First-principles data

compound & case & method & remark & result \\
\hline
SiO2 on GaN(1-100) & Si atom (bonded to 3 O at 1.62 to 1.66 Å and 1 Si at 2.44 Å; 1.4 Å from the defect's centre; 5.7 Å into the amorphous SiO2 from the interface) at an O vacancy (charge 0; 5.5 Å into the amorphous SiO2 from the interface) in a stack & r2SCAN ΔSCF on HSE06 geometries & atoms' shifts narrowly missed their lab check; one small model of the interface; the frozen core made Si's shifts 12% too large in test molecules & core-level Si 2p binding-energy shift (relative to the mean line inside the amorphous SiO2 without the defect) -0.47 eV \\
4-atom Ni nanocluster on β-Si3N4(10-10) whose surface holds 4.5 NH2 and 4.5 NH per nm² & lowest-energy geometry found, no chemical reaction with the support & r2SCAN+rVV10 & this method missed its lab check; may include a change of the surface itself; an atom lies within the surface & binding energy per atom against isolated adatoms (positive if bound) 1.24 eV; energy to detach one atom as an isolated adatom 1.72 eV \\